Calculated properties

DFT (PBE) run on (110) TaWMo surface (Fmm2), 6.6 Å thick film finished: density of states within about 0.2 eV of the Fermi level = 1.128 states/eV per atom
DFT (PBE) run on (100) SrHfRu2Ge2 surface (Pmn21), 4.4 Å thick film finished: density of states within about 0.2 eV of the Fermi level = 0.527 states/eV per atom
DFT (PBEsol) run on (11-20) Ti2CN surface (R-3m), 4.5 Å thick film finished: density of states within about 0.2 eV of the Fermi level = 0.421 states/eV per atom
DFT (PBE) run on (10-10) NiZnSn2 surface (P-3m1), 14.4 Å thick film finished: density of states within about 0.2 eV of the Fermi level = 0.437 states/eV per atom
rev-vdW-DF2 run on (11-20) ordered Si1.5Sn0.5C surface (P3m1), 7.0 Å thick film finished: density of states within about 0.2 eV of the Fermi level = 0.177 states/eV per atom
PBE+rVV10L run on (10-10) TaMoN2 surface (P-3m1), 10.0 Å thick film finished: density of states within about 0.2 eV of the Fermi level = 0.418 states/eV per atom
DFT (PBE) run on bcc In finished: density of states within about 0.2 eV of the Fermi level = 0.472 states/eV per atom, mean Fermi velocity = 14.90 10⁵ m/s
DFT (PBEsol) run on TiMoN2 (P-3m1) finished: density of states within about 0.2 eV of the Fermi level = 0.285 states/eV per atom, mean Fermi velocity = 3.640 10⁵ m/s
r2SCAN meta-GGA run on WIrO4 (P21/c), (001) surface, 10.4 Å film (remark: doubtful) finished: density of states within about 0.2 eV of the Fermi level = 0.166 states/eV per atom
DFT-LDA run on (110) FeNiB surface (Fmmm), 7.1 Å thick film finished: density of states within about 0.2 eV of the Fermi level = 0.944 states/eV per atom, spin polarisation near the Fermi level = -35.24 %, largest spin moment on one atom = 2.608 μB
DFT (PBE) run on (111) LaIn3 surface (Pm-3m), 11.1 Å thick film finished: density of states within about 0.2 eV of the Fermi level = 0.558 states/eV per atom
r2SCAN meta-GGA run on (10-10) TiCrC2 surface (R-3m), 5.1 Å thick film (remark: doubtful) finished: density of states within about 0.2 eV of the Fermi level = 0.643 states/eV per atom